NaTl-type LiGa / r²SCAN / computed band gap 0.00 eV
CsSnBr2F [Cmcm] / r²SCAN / computed band gap 2.54 eV
rhombohedral CsGeCl3 [R3m] / GW (G0W0@r2SCAN) / computed band gap 3.37 eV
PtPI [F-43m] / HSE06 / computed band gap 1.31 eV